We ran AM05 on Cd substituting for Ga in Li8Rh4AlGa3 in P-43m (1 in 6) (remark: doubtful: it includes the strain energy of another functional's geometry) and found that its energy of substitution is 1.10 eV.
We ran hybrid DFT (HSE06) on Te substituting for Si in BaSi2 in P4332 (1 in 16) and found that its energy of substitution is 0.07 eV.
When Ca substituting for Zn (CaZn) (site 2 of 2) in 4H-zinc monosulfide in P6<sub>3</sub>mc (1 out of 16) is calculated with r2SCAN+rVV10, the energy of substitution is -1.51 eV.
We ran rVV10 on Ir substituting for Ti (IrTi) in TiS<sub>3</sub> (titanium trisulphide) in P2<sub>1</sub>/m (1 out of 8) and found that its energy of substitution is 4.61 eV.
We ran hybrid DFT (HSE06) on Bi substituting for Sn (BiSn) (next to 2 Ge and 2 Sn) in ordered Sn<sub>0.5</sub>Ge<sub>0.25</sub>Si<sub>0.25</sub> in I2<sub>1</sub>2<sub>1</sub>2<sub>1</sub> (1 out of 16) (remark: doubtful: it includes the strain energy of another functional's geometry) and found that its energy of substitution is 0.78 eV.
When Zr substituting for Hf (ZrHf) (site 1 of 2) in Hf<sub>5</sub>TiN<sub>6</sub> in R32 (1 out of 20) is calculated with hybrid DFT (HSE06), the energy of substitution is -0.10 eV.
When Nb substituting for Cr (NbCr) in Ag<sub>2</sub>Cr<sub>2</sub>O<sub>7</sub> (disilver dichromate) in C2/m (1 out of 6) is calculated with DFT-PBEsol, the energy of substitution is -1.43 eV.
When Pd substituting for Ni (PdNi) in L12 PtNi<sub>3</sub> in Pm-3m (1 out of 24) is calculated with r2SCAN+rVV10 (remark: doubtful: it includes the strain energy of another functional's geometry), the energy of substitution is 0.29 eV.
We ran hybrid DFT (HSE06) on Cd substituting for Mn (Cd<sub>Mn</sub>) in VCr<sub>2</sub>Mn in I4/mmm (1 out of 8) and found that its energy of substitution is 1.85 eV.
We ran r2SCAN+rVV10+SOC on Au substituting for Hg in HgS in P42/mnm (1 in 16) and found that its energy of substitution is 1.39 eV.
When Sb substituting for Hf (SbHf) in Hf<sub>2</sub>S (dihafnium sulfide) in P6<sub>3</sub>/mmc (1 out of 16) is calculated with r2SCAN+rVV10, the energy of substitution is 1.66 eV.
When Ba substituting for Ta (BaTa) in beta-tantalum heminitride (1 out of 18) is calculated with hybrid DFT (HSE06), the energy of substitution is 6.49 eV.
We ran r2SCAN+SOC on Zr substituting for Sc (site 3 of 4) in YSc4InN6 in P3m1 (1 in 12) and found that its energy of substitution is -0.11 eV.
We ran DFT (r2SCAN) on Te substituting for Se (TeSe) (site 1 of 3) in ordered Cd<sub>0.25</sub>Hg<sub>0.75</sub>Se in Pmn2<sub>1</sub> (1 out of 16) and found that its energy of substitution is 0.25 eV.
We ran r2SCAN+SOC on Zn substituting for Ga (ZnGa) (next to 1 Ga and 3 Pt) in Y<sub>3</sub>PtGa<sub>3</sub> in P-1 (1 out of 12) (remark: doubtful: it includes the strain energy of another functional's geometry) and found that its energy of substitution is 0.64 eV.
When C substituting for S (CS) in chalcopyrite copper thiogallate (1 out of 16) is calculated with DFT (r2SCAN), the energy of substitution is 4.07 eV.
We ran hybrid DFT (HSE06) on Sc substituting for Nb (ScNb) (3-fold site) in hexagonal perovskite Ba<sub>5</sub>Nb<sub>4</sub>O<sub>15</sub> (1 out of 4) and found that its energy of substitution is 3.86 eV.
When Cu substituting for Ag (CuAg) in Ag<sub>4</sub>Zn in C2/m (1 out of 24) is calculated with PET-MAD-S 1.6 (machine-learned potential), the energy of substitution is 0.26 eV.
We ran PET-OMAD-S (machine-learned potential) on Hf substituting for Sc (Hf<sub>Sc</sub>) (14-fold site) in Sc<sub>3</sub>VRu<sub>4</sub> in P4/mmm (1 out of 12) and found that its energy of substitution is -0.49 eV.
We ran DFT (r2SCAN) on As substituting for Sb in Cs2K2ZnSb2 in R-3m (1 in 8) and found that its energy of substitution is 0.03 eV.
We ran MACE-MPA-0 (machine-learned potential) on H substituting for O (HO) (4-fold site) in high-pressure clinoenstatite (magnesium metasilicate) in C2/c (1 out of 24) and found that its energy of substitution is 5.46 eV.
We ran r2SCAN+D3(BJ)-ATM on Ti substituting for vanadium (Ti<sub>V</sub>) in LaVO<sub>4</sub> (lanthanum orthovanadate) in P2<sub>1</sub>/c (1 out of 4) and found that its energy of substitution is 1.41 eV.
We ran MACE-MPA-0 (machine-learned potential) on Fe substituting for Co in CoNiSi4 in Pmmn (1 in 4) and found that its energy of substitution is 0.53 eV.
We ran hybrid DFT (HSE06) on Cd substituting for Ag (CdAg) in Ag<sub>3</sub>SO<sub>4</sub>F in P-43m (1 out of 12) (remark: doubtful: it includes the strain energy of another functional's geometry) and found that its energy of substitution is -0.29 eV.